DFT results

RPBE predicts that a 6-atom Co cluster on bare Ti-terminated TiN(111) (lowest-energy structure found, unreacted with the surface) (remark: the same calculation in r2SCAN+rVV10 missed its lab check; the slab's magnetism may be an artefact) has a binding energy per atom against isolated adatoms (positive if bound) of 0.26 eV, an energy to detach one atom as an isolated adatom of 0.56 eV, an energy per atom relative to the bulk metal of 0.13 eV, a binding energy per atom against free atoms (positive if bound) of 4.23 eV, an energy to split into adsorbed clusters of 4 and 2 atoms of 0.95 eV and an energy to split into adsorbed clusters of 3 and 3 atoms of 0.97 eV.
rev-vdW-DF2 gives Sn_6 on bare Si(100)-p(2×2) with tilted (buckled) dimers (lowest-energy structure found, unreacted with the surface) (remark: the same calculation in r2SCAN+rVV10 missed its lab check; may include a change of the surface itself; a larger cell may hold a lower, longer shape; the flat form isn't level) a binding energy per atom against isolated adatoms (positive if bound) of 0.46 eV and an energy to detach one atom as an isolated adatom of 0.07 eV.